Simulation summary

AsIrSe₄ in P2/m, #10, spin-paired calculation; r2SCAN+rVV10; formation enthalpy: -0.28 eV/atom
AlAsO₄Sn in P2₁/m, #11; r2SCAN+rVV10; D_calc: 4.60 g/cc; signed distance to the hull of all other phases (positive above): 170 meV atom⁻¹; crystal binding energy relative to isolated atoms: 5.12 eV/atom
Cu₂F₂O in Fddd, #70; r2SCAN+U+rVV10; total magnetic moment per atom: 0.00 μB per atom
IrSbScTe₅ in P2₁/m, #11; r2SCAN+rVV10; D_calc: 7.30 g/cc; signed distance to the hull of all other phases (positive above): 67 meV atom⁻¹; crystal binding energy relative to isolated atoms: 3.96 eV/atom; DOS at the Fermi level: 0.27 per eV per atom
CuInN₄SiSn₂ in Pm, #6; r2SCAN+rVV10; total magnetic moment per atom: 0.00 μB per atom
Y2Ge in I4/mmm; DFT (r2SCAN); formation enthalpy: -0.74 eV/atom
SiSn₄ in P-1, #2; DFT (r2SCAN); formation enthalpy: 0.07 eV/atom
Al₈Na₅Ni₅O₂₄ (100) in Amm2, #38; DFT (r2SCAN); work function: 3.29 eV
NiPd₈Sr₃ in P-6m2, #187; DFT (PBEsol) (remark: the magnetic order is undecided); largest atom-resolved magnetic moment: 0.59 μB; saturation magnetization: 0.03 T; absolute spin polarisation at the Fermi level: 5 %; min(E_non-FM) − EFM: 0.0 meV per magnetic atom
CoErGe in P4/nmm, #129; DFT (r2SCAN); volume: 18.0 Å³/atom
La3Th4Ga3 in P21/m; DFT (r2SCAN) (remark: the magnetic order is undecided); total magnetic moment per atom: 0.11 μB per atom
Au₂Hf₄PtSi in Amm2, #38; DFT (r2SCAN); total magnetic moment per atom: 0.00 μB per atom